Simulation summary

a free-standing (011) film of 8 cation layers cut from polar orthorhombic (Pca21) ZrO2, polar axis c, at -3% biaxial strain, bare by LDA on r²SCAN+rVV10 geometries (remark: not checked against measurements; includes the effect of the field from its faces' net charge; it may have no barrier to the lower form; only metastable) => slab excess energy over the equally strained bulk, divided by the combined area of both faces 2.216 J m-2, energy relative to the unstrained bulk monoclinic (P21/c) phase 680.0 meV per cation
freestanding (111)-oriented HfO2 thin film 2 cation layers thick, cut from the ferroelectric orthorhombic Pca2_1 phase, polar axis along c, 1×2 cell, 1 O²⁻ moved from the negative to the positive face per 90 Å² cell, face polarity as cut by r²SCAN on r²SCAN+rVV10 geometries (remark: not checked against measurements; the film left that phase as it relaxed, and what it became depends on the search) => slab energy in excess of the bulk crystal divided by the total area of both surfaces 1.204 J m-2, relative energy ΔE referenced to monoclinic P21/c bulk 905.9 meV per cation, energy change relative to the bare film per pair of surface charges added (negative = favorable) -1.774 eV, vacuum level of the positively polarized surface relative to the negatively polarized surface 0.03 eV